Calculated properties

| compound | system | functional | mean bond length from Al to water [Å] | mean number of hydrogen bonds donated to the outer waters | mean number of hydrogen bonds accepted from the outer waters |
|---|---|---|---|---|---|
| aqueous [Al(H$_{2}$O)$_{6}$]³⁺ ion | octahedral structure, 2S + 1 = 1 | B3LYP-D4/C-PCM with 12 explicit outer waters | 1.909 | 12 | 1 |